First-principles data

(100) BeZn₂SSe₂ surface (Imm2, #44), 3.8 Å film
functional: sX-LDA
computed band gap: 3.5 eV

Mg₂Ga (P6₃/mmc, #194)
functional: optB86b-vdW
computed band gap: 0.0 eV

(010) NaLiZnSe₂ surface (C2/m, #12), 4.0 Å film
functional: HSE12+SOC
computed band gap: 3.6 eV

HfTiNb₄Ga₆ (C2/m, #12)
functional: r2SCAN meta-GGA
computed band gap: 0.0 eV

Al₂Te₅ (C2/m, #12), ultrathin sheet, 3 layers
functional: r2SCAN+D4
computed band gap: 1.3 eV

Hf₂Zn₃ (Cmcm, #63)
functional: HSE06 hybrid DFT
computed band gap: 0.0 eV

PbSO3 (P21/m), (010) surface, 8.0 Å film
functional: r2SCAN meta-GGA
computed band gap: 2.9 eV

Hf2ZrSnS8 (C2/m), sheet, 2 layers
functional: rVV10
computed band gap: 0.9 eV

(101) RhSn₂ surface (I4/mcm, #140), 10.6 Å film
functional: HISS
computed band gap: 0.0 eV
measured: bulk RhSn2 (C16, I4/mcm): band gap = 0 eV (a metal, no gap)

(112̄0) MgYNi₂Si₂ surface (P3̄m1, #164), 4.0 Å film
functional: HSE06 hybrid DFT
computed band gap: 0.0 eV

(112̄0) AgBr₃ surface (R3̄m, #166), 12.5 Å film
functional: HSE06 hybrid DFT
computed band gap: 1.5 eV

Ba₃Sr₂CaO₆ (P6̄2m, #189)
functional: HSEsol
computed band gap: 4.0 eV

V5Cr4Ni (P4/mmm)
functional: HSE06 hybrid DFT
computed band gap: 0.0 eV

Sc₅Cu₄Al, (101)-oriented slab, about 13 Å thick ({510} on the underlying cubic axes), with Pd for the outermost Cu
functional: HSE06 hybrid DFT
computed band gap: 0.0 eV

BaCaNi4Ge2 (P-6m2), (11-20) surface, 8.1 Å film
functional: HSE06 hybrid DFT
computed band gap: 0.0 eV

(100) W₂NiP₃ surface (C2/m, #12), 12.1 Å film
functional: rev-vdW-DF2
computed band gap: 0.0 eV

CsICl₆ (R3̄m, #166)
functional: HSEsol
computed band gap: 3.1 eV

(112̄0) HfZrCN surface (P3m1, #156), 8.0 Å film
functional: r2SCAN meta-GGA
computed band gap: 0.0 eV

Sr₂TaO₄ (I4/mmm, #139)
functional: r2SCAN+D3(BJ)-ATM
computed band gap: 0.0 eV

ScBi₂AlO₆ (P2₁/c, #14)
functional: HSE06 hybrid DFT
computed band gap: 3.7 eV

Ga2Al3As3Sb2 (I-4m2), (100) surface, 8.3 Å film
functional: DFT (PBEsol)
computed band gap: 0.6 eV

Ni₈In (I4/mmm, #139)
functional: BEEF-vdW
computed band gap: 0.0 eV

scrutinyite (PbO₂), (010) surface plane, 11.9 Å film
functional: HSE12s
computed band gap: 1.3 eV
measured: bulk PbO2 (β, P42/mnm): optical gap = 1.7 eV

ordered In₀.₅Al₀.₅Sb (P4̄m2, #115)
functional: HSE06 hybrid DFT
computed band gap: 1.2 eV